With MACE-MPA-0 (machine-learned potential), we obtain for GeC2O6 (No. 21) a volume of 11 Å³/atom.
Calculations on Bi2Sc2Se3Te3 (Cm) (at 3 GPa) with PBE+D3(BJ) yield a longest distance from Se to its first shell of neighbours of 3.416 Å and a change in volume of -11.68 %.
With HSE06@PBE, we obtain for WSeTe (No. 187) a calculated band gap of 1.1 eV.
With DFT-PBEsol, we obtain for LaMnZn2 (No. 123) a density of states within about 0.2 eV of the Fermi level of 0.776 states/eV per atom, a mean Fermi velocity of 3.715 10⁵ m/s, a spin polarisation near the Fermi level of -14.32 % and a largest spin moment on one atom of 3.359 μB.